Computed values

zinc-blende ZnSe [F-43m], In on Zn's site next to a vacancy of Se, in its lowest form at each charge by DFT-HSE06 (remark: it may have changed its form; not checked against measurements) → ε(+1/-1) − E_VBM at -2% (001) biaxial strain, lowest-energy orientation 1.889 eV, defect level E(+1/-1) − Ev in the most stable orientation, uniaxially stressed along [110] to -1% strain 2.025 eV
diamond cubic Si [Fd3̄m], substitutional Pt adjacent to substitutional Sn, lowest-energy configuration for each charge state by DFT-HSE06 (remark: the spin is unsure; a charge isn't stable at this strain) → ε(0/-1) − E_VBM at -2% (001) biaxial strain, lowest-energy orientation 1.006 eV